Calculated properties

Formula, System, Functional, Remark, Reactive adsorption energy relative to the gas-phase molecule (negative = exothermic) [eV]
ClF3(ads) on bare monoclinic-phase HfO2(-111), "coverage 0.76 per nm², reacted: split into FCl (on O) and 2 × F (on Hf), 2 Cl-F bonds opened", HSE06-D3//r²SCAN+rVV10, not checked against measurements; other products may be lower, -3.77
CH2 adsorbate on non-crystalline SiO2 with an areal density of 4.1 OH groups per nm², "coverage 0.69 per nm², reacted: CH3 (with H from the surface, on O)", RPBE-D3//r²SCAN+rVV10, "the same calculation in r2SCAN+rVV10 missed its lab check; one small patch, and a learned potential made the glass; the surface is metastable, as it has a lower form; other products may be lower", -3.92
SiH(NMe2)3 adsorbed on bare β-Ga2O3(010), "coverage 0.73 per nm², reacted: split into SiC4H12N2 (on Ga and O), H (on Ga) and C2H6N (on Ga), 1 Si-H and 1 Si-N bonds opened", RPBE-D3//r²SCAN+rVV10, "not checked against measurements; the surface is metastable, as it has a lower form; other products may be lower", -3.06
MoF6 precursor or reactant on an unpassivated α-Al2O3(0001) surface, "coverage 0.73 per nm², reacted: split into MoF4 (on Al and O) and 2 × F (on Al), 2 Mo-F bonds opened", rev-vdW-DF2//r²SCAN+rVV10, not checked against measurements; other products may be lower, -3.68
adsorbed SOCl2 on bare Mo(110), "coverage 0.89 per nm², reacted: split into S (on Mo), O (on Mo) and 2 × Cl (on Mo), 1 S-O and 2 S-Cl bonds opened", r²SCAN+rVV10, this method missed its lab check, -12.18
"acetic acid adsorbed on Si(100)-(2×1), with one H on each dimer atom", "coverage 0.85 per nm², reacted: 1 of its O on 1 Si, 1 of its C on 1 Si, inserted into a surface bond, and in the surface 1 Si-Si bond opened", ωB97M-V//r²SCAN+rVV10, not checked against measurements; other products may be lower, -0.82
HBr adsorbed on bare anatase TiO2(101), "coverage 0.86 per nm², reacted: split into Br (on Ti) and H (on O), 1 Br-H bond opened", ωB97M-V//r²SCAN+rVV10, not checked against measurements; other products may be lower, -1.07
"MoO2Cl2/GaN(10-10), clean surface", "coverage 1.01 per nm², reacted: split into MoO2Cl (on Ga and N) and Cl (on Ga), 1 Mo-Cl bond opened", RPBE-D3//r²SCAN+rVV10, not checked against measurements; other products may be lower, -3.24
adsorbed SiH2I2 on bare Ru(0001), "coverage 0.99 per nm², reacted: split into Si (on Ru), 2 × H (on Ru) and 2 × I (on Ru), 2 Si-H and 2 I-Si bonds opened", vdW-DF2, the same calculation in r2SCAN+rVV10 missed its lab check, -3.84
SiCl4 adsorbed on bare bixbyite-structured In2O3(111), "coverage 0.56 per nm², reacted: split into SiCl3 (on O) and Cl (on In), 1 Si-Cl bond opened", ωB97M-V//r²SCAN+rVV10, not checked against measurements; other products may be lower, -3.42
"ClF3 adsorbed on bare Si0.5Ge0.5(100), with buckled dimers (p(2×2))", "coverage 0.82 per nm², reacted: split into Cl (on Ge) and 3 × F (on Si), 3 Cl-F bonds opened", ωB97M-V//r²SCAN+rVV10, the same calculation in r2SCAN+rVV10 missed its lab check; one random arrangement of the alloy, -14.47
SiCl4 adsorbed on bare wurtzite ZnO(10-10), "coverage 0.75 per nm², reacted: split into SiCl3 (on O and Zn) and Cl (on Zn), 1 Si-Cl bond opened", RPBE-D3//r²SCAN+rVV10, not checked against measurements; other products may be lower, -2.44
AlEt3 adsorbed on bare Pt(111), "coverage 0.94 per nm², reacted: split into AlC2H5 (on Pt) and 2 × C2H5 (on Pt), 2 Al-C bonds opened", rev-vdW-DF2, "the same calculation in r2SCAN+rVV10 missed its lab check; counts from the monomer, though the vapour can be largely dimers; other products may be lower", -4.07
HfF4 on bare θ-phase TaN(0001) terminating in Ta, "coverage 1.12 per nm², reacted: split into HfF3 (on Ta) and F (on Ta), 1 Hf-F bond opened", r²SCAN+rVV10, "this method missed its lab check; the surface is metastable, as it has a lower form; other products may be lower", -2.89
"SiCl4/In0.5Ga0.5As(110), clean surface", "coverage 0.69 per nm², reacted: split into SiCl3 (on As) and Cl (on Ga), 1 Si-Cl bond opened", r²SCAN+rVV10, this method missed its lab check; the alloy is an ordered stand-in; other products may be lower, -1.35
"AlMe3 adsorbed on GaAs(110), with one OH on each top Ga and one H on each top As", "coverage 0.74 per nm², reacted: split into AlC2H7O (with OH from the surface, unbound) and CH3 (on Ga), 1 Al-C bond opened", HSE06-D3//r²SCAN+rVV10, "not checked against measurements; counts from the monomer, though the vapour can be largely dimers; the surface is metastable, as it has a lower form; other products may be lower", -2.23